DFT results

r²SCAN+rVV10 run on Ni₂S₂ClI in Pmm2, No. 25 finished: density of states within about 0.2 eV of the Fermi level = 0.563 states/eV per atom
PBEsol run on BaMgAg2Al in I-4m2 finished: density of states within about 0.2 eV of the Fermi level = 0.566 states/eV per atom, shear modulus (Hill average) = 14.62 GPa, Young's modulus (Hill average) = 39.90 GPa, elastic constant C11 = 63.22 GPa, elastic constant C12 = 41.86 GPa, elastic constant C13 = 42.67 GPa
r²SCAN-L run on barium chromium selenide (BaCrSe₃) in Pm3̄m, No. 221, on the lattice of BaMoSe3 finished: density of states within about 0.2 eV of the Fermi level = 0.788 states/eV per atom, spin polarisation near the Fermi level = 41.74 %, largest spin moment on one atom = 2.885 μB
HISS run on NpCo2Ge2 in I4/mmm (remark: doubtful: the cells may be in different spin or electronic states, so their differences needn't come from the stated change) finished: density of states within about 0.2 eV of the Fermi level = 0.231 states/eV per atom, spin polarisation near the Fermi level = 49.76 %, largest spin moment on one atom = 3.232 μB
WC run on Ag-Cu compound AgCu in P4/mmm, No. 123, -1.5% uniaxial strain along [110] finished: density of states within about 0.2 eV of the Fermi level = 0.290 states/eV per atom, mean Fermi velocity = 9.941 10⁵ m/s
BEEF-vdW run on SrNiPdSi in P-6m2 finished: density of states within about 0.2 eV of the Fermi level = 0.560 states/eV per atom
LDA+SOC run on L12 LuPd₃ finished: density of states within about 0.2 eV of the Fermi level = 0.657 states/eV per atom, mean Fermi velocity = 3.760 10⁵ m/s
r²SCAN-L run on Nb₃S₄Se₂ in P3m1, No. 156, on the lattice of Re3S4Se2 finished: density of states within about 0.2 eV of the Fermi level = 0.900 states/eV per atom
r²SCAN run on Zr-Pd-In compound Zr₃Pd₄In₂ in P3̄m1, No. 164, at 3 GPa finished: density of states within about 0.2 eV of the Fermi level = 0.491 states/eV per atom
r²SCAN+SOC run on Ta-Pd-Zn compound TaPd₆Zn in P4/mmm, No. 123, at 6 GPa (remark: doubtful) finished: density of states within about 0.2 eV of the Fermi level = 0.357 states/eV per atom
PBEsol run on TaWMo₄CuIr in Pmm2, No. 25, +3% biaxial strain in the (010) plane (remark: doubtful: the average over energy may be far from the value at the Fermi level itself, and can even change the other way) finished: density of states within about 0.2 eV of the Fermi level = 1.159 states/eV per atom
r²SCAN run on Mg-Co-Cu compound Mg₄CoCu₃ in P4/mmm, No. 123 finished: density of states within about 0.2 eV of the Fermi level = 0.332 states/eV per atom, spin polarisation near the Fermi level = -6.92 %, shear modulus (Hill average) = 45.38 GPa, Young's modulus (Hill average) = 113.3 GPa, elastic constant C11 = 156.7 GPa, elastic constant C12 = 10.40 GPa
SCAN run on CsNbCl3 in P63/mmc (remark: doubtful: a missing or small moment may come from starting with too little spin, or none) finished: density of states within about 0.2 eV of the Fermi level = 0.369 states/eV per atom
mBEEF run on Mo2S3 in P21/m, +0.5% uniaxial strain along [010] finished: density of states within about 0.2 eV of the Fermi level = 0.401 states/eV per atom
mTASK run on ScP in P-6m2, +3% uniaxial strain along [11-20] finished: density of states within about 0.2 eV of the Fermi level = 0.057 states/eV per atom
WC run on Al-W compound Al₂W₅ in R3̄m, No. 166 finished: density of states within about 0.2 eV of the Fermi level = 0.764 states/eV per atom